Computed values

According to GGA-PBEsol, the (010) CoHf2Sn surface (P21/m) (film 3.6 angstroms in thickness) has a surface energy γ of 1.81 J/m^2.
At the r2SCAN meta-GGA level, Ga2O4V (Imma) (remark: doubtful: the average over energy may be far from the value at the Fermi level itself, and can even change the other way) shows a mean density of states in a window of roughly ±0.4 eV centred on EF of 0.321 states/eV per atom.
At the GGA-PBEsol level, an iridium-on-titanium substitution in corundum-type O3Ti2 (1 of 16 replaced) shows a substitution energy E_sub of 6.83 eV.
According to r2SCAN meta-GGA, Ir6MnW (P-6m2) (remark: not the ground state) has a crystallographic density Dx of 20.32 g/cm3, an average distance from each atom to its closest neighbor of 2.698 angstrom, a lattice parameter a of 5.480 angstrom, a c of 4.375 angstrom, a mean interatomic distance between tungsten and its 12 nearest neighbouring atoms of 2.723 angstrom and a mean interatomic distance between manganese and its 12 nearest neighbouring atoms of 2.717 angstrom.